According to RPBE, CrGaF5 (space group Immm) (remark: doubtful: it includes the strain energy of another functional's geometry) has a formation energy per atom of -2.32 eV per atom.
At the r²SCAN level, TaNb2P3 (space group Immm) shows a formation energy per atom of -0.65 eV per atom.
At the PET-OMat-S (machine-learned potential) level, W3MoS8 (space group P-6m2) (remark: doubtful: it includes the strain energy of another functional's geometry) shows a formation energy per atom of -0.81 eV per atom.
As measured, MgSiO3 (enstatite, Pbca) has a formation enthalpy of -1545.6 kJ/mol (298 K, assessed for consistency with phase equilibria). According to LDA, MgSiO3 (space group R3m) has a formation energy per atom of -2.42 eV per atom.
According to LDA, FeSbTe4 (space group P2/m) (remark: doubtful: it includes the strain energy of another functional's geometry) has a formation energy per atom of -0.02 eV per atom.
According to PBEsol, TiNiAl2 (space group I4/mmm) (remark: doubtful) has a formation energy per atom of -0.32 eV per atom.
At the MACE-MPA-0 (machine-learned potential) level, NaZnP (space group P4/nmm) shows a formation energy per atom of -0.42 eV per atom.
At the LDA level, RbAgF3 (space group Pm-3m) (initial space group: Pm-3m) shows a formation energy per atom of -2.03 eV per atom.
At the r²SCAN level, Pb2ZrSnO6 (space group P4mm) (remark: doubtful: it includes the strain energy of another functional's geometry) shows a formation energy per atom of -2.23 eV per atom.
In experiments on GeTe (R3m), the formation enthalpy is -32.64 kJ/mol (298 K). At the r²SCAN level, germanium telluride (space group F-43m) (remark: doubtful: it includes the strain energy of another functional's geometry) shows a formation energy per atom of 0.28 eV per atom.
As measured, Ni3Sb (δ, Pmmn) has a formation enthalpy of -75.3 kJ/mol, or -0.195 eV/atom. According to PBE, Ni3Sb (space group P63/mmc) has a formation energy per atom of -0.14 eV per atom.
According to r2SCAN+rVV10, SnWSe4 (space group P2/m) (remark: doubtful: it includes the strain energy of another functional's geometry) has a formation energy per atom of -0.33 eV per atom.
At the vdW-DF-C09 level, Ga4N (space group Pm-3m) shows a formation energy per atom of 0.26 eV per atom.
At the LDA level, BaSrZr2O6 (space group Amm2) (remark: doubtful: it includes the strain energy of another functional's geometry) shows a formation energy per atom of -3.66 eV per atom.
At the SevenNet-0 (machine-learned potential) level, SbHF2 (space group P4/mmm) shows a formation energy per atom of -1.39 eV per atom.
At the PBEsol level, Ta2AgCu3 (space group P3m1) shows a formation energy per atom of 0.23 eV per atom.
According to MACE-MPA-0 (machine-learned potential), Na2TaNbO6 (space group R-3) has a formation energy per atom of -2.69 eV per atom.
At the PBE level, Mg2Zn3S4Se (space group R3m) (remark: doubtful: it includes the strain energy of another functional's geometry) shows a formation energy per atom of -1.02 eV per atom.
At the MACE-MPA-0 (machine-learned potential) level, Mg2CdHg2S5 (space group I-4m2) shows a formation energy per atom of -0.75 eV per atom.
At the PBE+D3(BJ) level, W4S5Se3 (space group Cm) (25% unlike-species pairs, Cm ordering) shows a formation energy per atom of -0.79 eV per atom.
According to PBEsol, Rh2AgCu3 (space group Pm) has a formation energy per atom of 0.10 eV per atom.
According to PBE, HfZrTi2O8 (space group Pm) (remark: doubtful: it includes the strain energy of another functional's geometry) has a formation energy per atom of -3.15 eV per atom.
At the r²SCAN level, SnWO5 (space group Pm) shows a formation energy per atom of -1.96 eV per atom.
At the PBE+U level, Ni2P3O10 (space group P21/m) shows a formation energy per atom of -2.21 eV per atom.